Calculated properties

Within rMS-RPBEl, InTi2C (R3m) (using the MgTi2C cell parameters) is found to have a D(E) averaged from about 0.2 eV below to about 0.2 eV above EF of 0.385 states/eV per atom and a mean magnitude of the group velocity on the Fermi surface of 3.790 10⁵ m/s.